With DFT-PBEsol, we obtain for Pt1 Rh1 Ru1 V1 (No. 47) (remark: without LO-TO splitting) a highest zone-center phonon frequency of 232 cm⁻¹.
With DFT-PBEsol, we obtain for half-Heusler TaIrSn (remark: without LO-TO splitting) a highest zone-center phonon frequency of 197 cm⁻¹.